crystal & space group & system & theory & result \\
\hline
HfSn2S2Se4 & - & neutral Se vacancy (next to 2 Hf and 1 Sn) in a sheet, 27-atom cell, from the pure elements & HSE06 & formation energy 1.9 eV \\
MnAu7 & I4/mmm & neutral Mn-on-Au antisite (site 2 of 3), 32-atom cell & BLYP & mean density of states in a window of roughly ±0.4 eV centred on E_F 0.424 states/eV per atom; spin polarization near the Fermi level -0.37 %; net spin magnetisation per cell 3.818 μB; maximum site-projected spin moment 4.081 μB \\